First-principles data

* HgAs₂ (C2/m): r2SCAN+rVV10 mean Bader basin volume (Hg) 26.4 Å³, mean Bader basin volume (As) 22.9 Å³
* InTaO₄ (Cmmm): r2SCAN mean Bader basin volume (In) 11.3 Å³, mean Bader basin volume (Ta) 9.2 Å³, mean Bader basin volume (O) 13.4 Å³
* Nb₈V₂Mo (C2/m): r2SCAN mean Bader basin volume (Nb) 17.6 Å³, mean Bader basin volume (V) 13.9 Å³, mean Bader basin volume (Mo) 19.3 Å³
* Cs2LiWF6 (Pmmn): r2SCAN+U mean Bader basin volume (Cs) 31.1 Å³, mean Bader basin volume (Li) 3.5 Å³, mean Bader basin volume (W) 13.4 Å³, mean Bader basin volume (F) 15.4 Å³
* MgBeTe₂ (P4̄m2): r2SCAN+rVV10 mean Bader basin volume (Mg) 7.3 Å³, mean Bader basin volume (Be) 3.3 Å³, mean Bader basin volume (Te) 49.9 Å³
* Mn2ZnN (R3m): r2SCAN mean Bader basin volume (Mn) 11.0 Å³, mean Bader basin volume (Zn) 16.1 Å³, mean Bader basin volume (N) 10.0 Å³
* Ag₂Mn₃Br₈ (R3̄m): r2SCAN+U+rVV10 mean Bader basin volume (Ag) 22.1 Å³, mean Bader basin volume (Mn) 12.1 Å³, mean Bader basin volume (Br) 33.2 Å³
* Ba12GaSi3S20 (Pm): r2SCAN+rVV10 mean Bader basin volume (Ba) 26.3 Å³, mean Bader basin volume (Ga) 11.4 Å³, mean Bader basin volume (Si) 5.2 Å³, mean Bader basin volume (S) 31.3 Å³
* Na₃Pa₂NpSe₆ (C2/m): r2SCAN+rVV10 mean Bader basin volume (Na) 9.4 Å³, mean Bader basin volume (Pa) 22.9 Å³, mean Bader basin volume (Np) 21.9 Å³, mean Bader basin volume (Se) 35.6 Å³
* Tl₂CrBr₄ (I4/mmm): r2SCAN+U+rVV10 mean Bader basin volume (Tl) 33.0 Å³, mean Bader basin volume (Cr) 11.6 Å³, mean Bader basin volume (Br) 34.8 Å³
* FePd₆Sn (P4/mmm): r2SCAN mean Bader basin volume (Fe) 10.9 Å³, mean Bader basin volume (Pd) 15.9 Å³, mean Bader basin volume (Sn) 15.4 Å³
* Pd₆Al₂P (P6̄2m): r2SCAN mean Bader basin volume (Pd) 17.4 Å³, mean Bader basin volume (Al) 6.5 Å³, mean Bader basin volume (P) 12.0 Å³
* CrP₅O₁₅ (P2₁/m): r2SCAN+U+rVV10 mean Bader basin volume (Cr) 6.8 Å³, mean Bader basin volume (P) 2.9 Å³, mean Bader basin volume (O) 16.5 Å³
* Sr₂AlH₇ (C2/c): r2SCAN mean Bader basin volume (Sr) 18.6 Å³, mean Bader basin volume (Al) 4.4 Å³, mean Bader basin volume (H) 11.1 Å³
* ScMnGa (P63/mmc): r2SCAN mean Bader basin volume (Sc) 11.9 Å³, mean Bader basin volume (Mn) 17.6 Å³, mean Bader basin volume (Ga) 23.4 Å³
* Ba₄Zn₃Bi₈ (P4̄m2): r2SCAN+rVV10 mean Bader basin volume (Ba) 28.8 Å³, mean Bader basin volume (Zn) 18.5 Å³, mean Bader basin volume (Bi) 41.1 Å³